{"formula": "Ru6 cluster adsorbed on monolayer MoS₂", "case": "lowest form found, unreacted with the surface", "xc": "HSE06+D3(BJ)//r²SCAN+rVV10", "remark": "the same calculation in r2SCAN+rVV10 missed its lab check; rests on an intact structure that is metastable against reacting with the surface; its magnetic state differs between methods", "fragmentation energy, N → 4 + 2 atoms, both fragments adsorbed [eV]": 2.47}